{"compound": "Heusler Co2FeGe", "system": "face: (1 1 0)", "method": "the study of a magnetic slab (r²SCAN)", "calculated surface band gap in one spin channel of a magnetic metal [eV]": 0.00}